Calculated properties

Task: estimate the LAK on r²SCAN geometries result for a Zn atom (bonded to 4 O; 2.53 Å from the defect) at interstitial H (charge +1; as a hydroxyl; nearest metals Zn at 2.5 Å, In at 2.6 Å, Ga at 3.0 Å, In at 3.0 Å and In at 3.2 Å) in amorphous InGaZnO4 (remark: such values missed their lab check; a learned potential made the glass; includes a lasting rearrangement of the glass).
Answer: quadrupole coupling C_Q of ⁶⁷Zn 27.0 MHz

Task: estimate the scalar-relativistic ωB97M-V result for a neutral Tc atom interacting with a neutral Sn atom in vacuum (lowest state identified, spin-unrestricted SCF) (remark: unlike r2SCAN's).
Answer: net number of unpaired spins (1.5 Å apart) 1 and net number of unpaired spins (1.6 Å apart) 1

Task: estimate the HSE06 hybrid DFT result for the Cl dopant at the O site of amorphous In-Zn-O with cation ratio In:Zn = 1:5 (n-type limit (EF at the CBM), ½Cl2 and ½O2 reservoirs, O site with pre-defect bonds Zn–O 1.96, 1.98, 2.00 Å and In–O 2.23 Å) (remark: a learned potential made the glass; not checked against measurements; one site in one model; includes a lasting rearrangement of the glass).
Answer: formation energy (charge -1) 4.64 eV

Task: estimate the rev-vdW-DF2 result for MoOBr adsorbed on Mo/N-terminated β-Mo2N(001).
Answer: shortest bond from adsorbate Mo to surface Mo 2.63 Å, shortest bond from adsorbate Br to surface Mo 2.69 Å, shortest bond from adsorbate O to surface Mo 2.03 Å, Mo-Br bond length within the adsorbate 2.53 Å and Mo-O bond length within the adsorbate 1.81 Å

Q: What does r2SCAN meta-GGA give for Ru at the bcc Mo Σ19(116)[1-10] STGB (solute coverage of 1.63 nm⁻²) (remark: this method missed its lab check)?
A: The segregation energy from its most stable site in bulk Mo (negative if bound) (most stable site) is -1.17 eV.

Task: estimate the r2SCAN meta-GGA result for interstitial H in RuAl (Pm-3m) (most stable site, H next to 2 Ru and 2 Al).
Answer: shortest H-Ru distance 1.68 Å, shortest H-Al distance 1.83 Å and distance of H from the nearest ideal Ru site 1.63 Å

Task: estimate the scalar-relativistic r²SCAN result for an isolated pair of neutral Al and Pd atoms (lowest electronic state found, positive if the Pd end is positive).
Answer: dipole moment (0.5 Å apart) 0.71 D, dipole moment (0.6 Å apart) 2.22 D, dipole moment (0.7 Å apart) 1.11 D, dipole moment (0.8 Å apart) 1.99 D, dipole moment (0.9 Å apart) 3.44 D and dipole moment (1 Å apart) -0.39 D

Task: estimate the HSE06 hybrid DFT result for oxygen vacancy with incorporated hydrogen near the interface between amorphous SiO2 and the amorphous InGaZnO4 beneath it (1.3 Å deep in a-InGaZnO4, measured from interface 1) (remark: one site in one model; a lower structure may be missing; the passivant doesn't stay bonded at the defect; includes a wider rearrangement of the stack; not checked against measurements).
Answer: binding energy (positive if bound) relative to a free H atom (charge +2 before and after) 2.22 eV, binding energy (positive if bound) relative to a free H atom (Fermi level at the VBM of amorphous InGaZnO4) 5.61 eV, binding energy (positive if bound) relative to a free H atom (Fermi level at mid-gap of amorphous InGaZnO4) 4.30 eV and binding energy (positive if bound) relative to a free H atom (Fermi level at the CBM of amorphous InGaZnO4) 2.99 eV